Compound & Symmetry & Method & Result & measured \\
\hline
MnCr2S4 & Imma & r²SCAN & density 3.89 g/cc; decomposition energy (negative if stable) 68 meV/atom; cohesive energy of the solid 4.19 eV atom⁻¹; density of states at the Fermi level 0.01 per eV per atom & - \\
TaNiAl & No. 63 & r²SCAN & density 10.66 g/cc; decomposition energy (negative if stable) -1 meV/atom; cohesive energy of the solid 5.89 eV atom⁻¹; density of states at the Fermi level 0.48 per eV per atom & - \\
BeB₃ & No. 46 & r²SCAN & density 2.06 g/cc; decomposition energy (negative if stable) 269 meV/atom; cohesive energy of the solid 5.42 eV atom⁻¹; density of states at the Fermi level 0.12 per eV per atom & - \\
CrAs & F-43m & r²SCAN & density 4.69 g/cc; decomposition energy (negative if stable) 399 meV/atom; cohesive energy of the solid 3.18 eV atom⁻¹; density of states at the Fermi level 0.38 per eV per atom & CrAs (B31 (MnP type), Pnma): density 6.81 g/cm³ \\
K₂AgV₂F₁₄ & No. 4 & r²SCAN+U+rVV10 & density 3.39 g/cc & - \\
Ni₂Al₂Si & No. 156 & PBEsol & density 5.14 g/cc; density of states at the Fermi level 0.21 per eV per atom & - \\
In17Mo4S32 & Cmm2 & r²SCAN & density 4.76 g/cc; decomposition energy (negative if stable) 31 meV/atom; cohesive energy of the solid 3.74 eV atom⁻¹ & - \\
hexagonal lithium cadmium borate & - & r²SCAN & density 4.56 g/cc; decomposition energy (negative if stable) -19 meV/atom; cohesive energy of the solid 5.04 eV atom⁻¹ & density 4.5 g/cm³ (hexagonal, single crystal) \\
GdReO₄Br₂ & No. 63 & r²SCAN+rVV10 & density 4.29 g/cc; decomposition energy (negative if stable) 119 meV/atom; cohesive energy of the solid 5.36 eV atom⁻¹ & - \\
Cs3Fe2Cl9 & R3m & r²SCAN+rVV10 & density 3.52 g/cc; decomposition energy (negative if stable) -30 meV/atom; cohesive energy of the solid 3.49 eV atom⁻¹ & - \\
RuP₄ (ruthenium tetraphosphide) & No. 20 & r²SCAN+rVV10 & density 4.84 g/cc; decomposition energy (negative if stable) 35 meV/atom; cohesive energy of the solid 4.68 eV atom⁻¹ & RuP4 (r (CdP4 type), P21/c): density 4.86 g/cm³ (298 K, X-ray density) \\
RbSbTeO₆ & No. 74 & r²SCAN & density 5.42 g/cc; decomposition energy (negative if stable) -93 meV/atom; cohesive energy of the solid 4.03 eV atom⁻¹ & - \\
LuRh₂In & No. 225 & r²SCAN & density 11.89 g/cc; cohesive energy of the solid 5.28 eV atom⁻¹; density of states at the Fermi level 0.22 per eV per atom & - \\
KCd(NO₂)₃ & No. 146 & r²SCAN & density 3.20 g/cc; decomposition energy (negative if stable) 112 meV/atom; cohesive energy of the solid 3.73 eV atom⁻¹ & - \\
Pd6Sn2Si & P-62m & r²SCAN & density 10.37 g/cc; decomposition energy (negative if stable) -29 meV/atom; cohesive energy of the solid 4.59 eV atom⁻¹; density of states at the Fermi level 0.20 per eV per atom & - \\
Cu₂UCl₆ & No. 189 & r²SCAN+rVV10 & density 4.96 g/cc; decomposition energy (negative if stable) 97 meV/atom; cohesive energy of the solid 3.87 eV atom⁻¹ & - \\
Ir₂ZrGa & No. 139 & PBE & density 14.07 g/cc; cohesive energy of the solid 6.62 eV atom⁻¹; density of states at the Fermi level 0.26 per eV per atom & - \\
AlP₃O₉ (aluminum metaphosphate) & No. 155 & r²SCAN & density 2.17 g/cc; decomposition energy (negative if stable) 5 meV/atom; cohesive energy of the solid 5.57 eV atom⁻¹ & AlP3O9 (phase not stated): density 2.779 g/cm³ \\
MnNb₂TeS₃ & No. 9 & r²SCAN+rVV10 & density 5.65 g/cc; cohesive energy of the solid 5.18 eV atom⁻¹ & - \\
TaBeP & No. 62 & r²SCAN & density 9.80 g/cc; decomposition energy (negative if stable) 236 meV/atom; cohesive energy of the solid 5.52 eV atom⁻¹; density of states at the Fermi level 0.13 per eV per atom & - \\
NiAs-type CuSn & - & r²SCAN+rVV10 & density 8.26 g/cc; decomposition energy (negative if stable) -10 meV/atom; cohesive energy of the solid 3.82 eV atom⁻¹; density of states at the Fermi level 0.31 per eV per atom & - \\
La2Pt2Al & P4/mbm & r²SCAN & density 9.70 g/cc; decomposition energy (negative if stable) 124 meV/atom; cohesive energy of the solid 5.62 eV atom⁻¹; density of states at the Fermi level 0.68 per eV per atom & - \\
Li5TlO4 & Pmmn & r²SCAN & density 4.58 g/cc; decomposition energy (negative if stable) 85 meV/atom; cohesive energy of the solid 3.77 eV atom⁻¹ & - \\
NpRhGe & No. 62 & PBE & density 12.12 g/cc; decomposition energy (negative if stable) -37 meV/atom; cohesive energy of the solid 5.37 eV atom⁻¹; density of states at the Fermi level 1.78 per eV per atom & - \\